Simulation summary

Q: What does DFT-r2SCAN give for F5 Fe1 Hg2 [I-4]?
A: The volume per atom is 22.5 A^3/atom.

Q: What does DFT-r2SCAN give for Lu1 Ni2 Y1 [Pmc21]?
A: The compression modulus is 88 GPa.

Q: What does r2SCANh give for NaAlS2 [C2]?
A: The net spin moment is 0.00 Bohr magnetons per atom.

Task: estimate the DFT-r2SCAN result for Cr1 H4 V1 [R-3m].
Answer: net spin moment 0.00 Bohr magnetons per atom

Task: estimate the DFT-r2SCAN result for Cu2 F6 K1 [Ima2].
Answer: spin polarisation of the current along its most favourable direction 0.0 %, largest altermagnetic band splitting 0.00 eV, mean altermagnetic band splitting 0.000 eV and stabilization energy of the best altermagnetic state over the best non-altermagnetic state -7.1 meV per magnetic atom

Task: estimate the DFT-r2SCAN result for Ba1 F12 P2 [P-421m].
Answer: r2SCAN high-frequency relative permittivity 1.88

Task: estimate the DFT-r2SCAN result for Mn2 S4 Sn1 [Cmmm].
Answer: largest altermagnetic band splitting 0.33 eV, mean altermagnetic band splitting 0.079 eV and stabilization energy of the best altermagnetic state over the best non-altermagnetic state 0.6 meV per magnetic atom

Q: What does DFT-r2SCAN give for cubic perovskite NaMgH3?
A: The net spin moment is 0.00 Bohr magnetons per atom.

Q: What does r2SCAN+U give for FeClF2 [C2221]?
A: The net spin moment is 0.00 Bohr magnetons per atom.

Q: What does r2SCAN+U give for CoFeO2(OH)2 [Pm]?
A: The net spin moment is 0.00 Bohr magnetons per atom.

Task: estimate the r2SCAN+U result for perovskite TmCrO3 (remark: 4f moments left out).
Answer: site magnetic moment (max.) 2.37 μB, saturation magnetization 0.00 T and magnetic energy difference ΔE = E_other − E_FM (lowest-energy other order) -20 meV per magnetic atom
Experiment gives TmCrO3 (Pnma) an ordered moment of 2.58 μB (for Cr, 4.2 K).

Task: estimate the DFT-HSE06 result for Au1 F4 Rb2 [I4/mmm].
Answer: calculated bandgap energy 0.00 eV

Q: What does DFT-r2SCAN give for Cu1 F4 Tl1 [I4/mcm]?
A: The enthalpy of formation is -1.81 eV atom⁻¹.

Task: estimate the the RPA on formation and cohesion (on PBEsol's orbitals) result for Bi1 K1 Na2 [Fm-3m].
Answer: ACFDT-RPA formation energy -0.49 eV atom⁻¹ and atomisation energy per atom within the random phase approximation (RPA) 1.83 eV atom⁻¹

Q: What does DFT-PBE give for MAX-phase Zr2InN?
A: The volume per atom is 17.6 A^3/atom.

Q: What does DFT-PBE give for PtBe12 [I4/mmm]?
A: The enthalpy of formation is -0.09 eV atom⁻¹.

Q: What does r2SCAN+U give for MgAlCrO4 spinel [Imma]?
A: The ρ is 4.00 g/cm3.

Task: estimate the optB88-vdW result for I6 Li2 Tc1 [C2/m].
Answer: volume per atom 33.0 A^3/atom

Task: estimate the r2SCAN+U result for Ba3 Fe1 O7 Ru1 [I4mm].
Answer: site magnetic moment (max.) 3.83 μB, saturation magnetization 0.00 T, magnitude of the spin polarisation of the Fermi-level density of states 0.0 % and magnetic energy difference ΔE = E_other − E_FM (lowest-energy other order) -35 meV per magnetic atom

Task: estimate the DFT-r2SCAN result for Al3 Ni4 Sn1 [P4/mmm].
Answer: enthalpy of formation -0.47 eV atom⁻¹

Q: What does r2SCAN+U give for Co1 F6 Pd2 [P42/mnm]?
A: The volume per atom is 13.2 A^3/atom.

Q: What does DFT-r2SCAN give for the (221) surface of ScRh3C [Pm-3m]?
A: The surface energy is 2.20 J m-2.

Q: What does r2SCAN+U give for Fe1 O4 V1 [C2]?
A: The ρ is 4.13 g/cm3 and the energy relative to competing phases is 38 meV per atom.
Measurements on Fe1 O4 V1 (phase not stated) find a density of 3.65 g/cm³ (crystalline phase).

Q: What does DFT-PBE give for Nb3 Os5 Si4 [Pm]?
A: The net spin moment is 0.00 Bohr magnetons per atom.

Q: What does DFT-PBEsol give for F3 Mo1 [Pm-3m]?
A: The frontier d-band width W is 1.94 eV, the maximum hopping amplitude t_max of the frontier d bands is 0.236 eV and the on-site energy spread within the frontier d manifold is 0.00 eV.

Task: estimate the DFT-r2SCAN result for VMn2FeP4 [Cc].
Answer: enthalpy of formation -0.56 eV atom⁻¹

Task: estimate the r2SCAN+U result for Ge1 Mn2 O4 [I-42d].
Answer: magnetic energy difference ΔE = E_other − E_FM (lowest-energy other order) -46 meV per magnetic atom

Q: What does DFT-PBE give for BaAu [Pnma]?
A: The enthalpy of formation is -0.75 eV atom⁻¹.

Q: What does r2SCAN+U give for As1 Fe1 H1 Li1 O5 [P-1]?
A: The net spin moment is 0.00 Bohr magnetons per atom.

Q: What does DFT-r2SCAN give for IrCdGe [P4/nmm] (no spin)?
A: The volume per atom is 17.8 A^3/atom.

Task: estimate the DFT-PBE result for Os2VGa [Fm-3m].
Answer: enthalpy of formation -0.21 eV atom⁻¹

Q: What does DFT-r2SCAN give for Au1 La1 O2 [R-3m]?
A: The enthalpy of formation is -2.37 eV atom⁻¹.